First-principles data

Q: What does r2SCAN+rVV10 give for BaSnH2Cl8 [P-1]?
A: The Vzz at the H nucleus is 1.63 ×10²¹ V/m², the asymmetry parameter of the electric field gradient at H is 0.05, the magnitude of the H quadrupole coupling constant is 0.113 MHz and the highest NQR transition frequency for H is 0.086 MHz.